First-principles data

Within DFT-PBEsol, Nb4SnC2P [No. 187] is found to have a room-temperature resistivity of 20.6 μΩ cm.

Within RPA@PBEsol, Ti5Si (titanium silicide) [No. 155] (remark: doubtful: it includes the strain energy of another functional's geometry) is found to have an E_f of -0.26 eV/atom.